Simulation summary

monoclinic HfO2 in P21/c, C on O's site, on the O site with 3 Hf neighbours at a mean 2.08 Å, net spin 0 μB at charge +4 and 1 μB at charge +3, in a metastable form at charge +4; HSE (remark: it has rearranged away from the named sites; the host also self-traps holes; such energies were too low in their lab check); vertical emission energy for radiative hole capture at charge state +3: 1.04 eV; Franck-Condon photoionization energy for hole release from charge +4: 3.76 eV